{"compound": "wet-etch step in which aqueous HF2⁻ breaks the Al-N bond of the AlN cluster model AlCl2(H2O)-NHAl(OH)2(H2O)", "system": "3 additional explicit water molecules, 1 M etchant, pathway in which the metal first binds the incoming group", "method": "ωB97M-V/SMD//B3LYP-D4", "remark": "this method missed its lab check; includes the metal's uptake of water; the metal may hold too few waters; forms with a further bridge, which can be much lower, were left out", "ΔGPC relative to isolated reactants (T = 25 °C) [kJ mol⁻¹]": -113.7}
{"compound": "pristine Co(0001)", "system": "C atom (in CH3; bonded to 3 H, and to 3 Co of the surface) of reacted SiMe3(NHSiMe3) (split into C5H16NSi2 (on Co) and CH3 (on Co)), adsorbed at a surface density of 0.68 × 10¹⁴ per cm²", "method": "PBEsol ΔSCF on r2SCAN+rVV10 geometries", "remark": "its lab check passed, but had no case like this; other products may be lower", "BE(C 1s) relative to the Fermi edge with single-line experimental calibration [eV]": 283.97}